{"formula": "orthorhombic MnO2", "sg": "Pbcn, no. 60", "experiment": "MnO2 (phase not stated): density = 5.03 g/cm³ (synthetic), cohesive energy = 1299.1 kJ/mol (298.15 K, atomisation enthalpy at 298 K)", "xc": "DFT-r2SCAN", "D_calc [g/cm^3]": 5.33, "signed distance to the hull of all other phases (positive above) [meV per atom]": 15, "cohesive energy per atom [eV/atom]": 4.96}